Simulation summary

aqueous [Cu(C5H10NO2S)(H2O)3]⁺, octahedral, doublet, ligand bound by 1 amine N, 1 carboxyl O and 1 thioether S; ligand, in any protonation state: L-methioninate; B3LYP-D4/C-PCM with no outer waters; Cu–N(amine) bond length: 1.990 angstrom; distance from the Cu center to the coordinated carboxyl oxygen: 2.002 angstrom; bond length from Cu to the ligand's thioether S: 2.721 Å; minimum Cu–O(H2O) bond distance: 2.033 angstrom; Cu–H2O bond length (max): 2.432 angstrom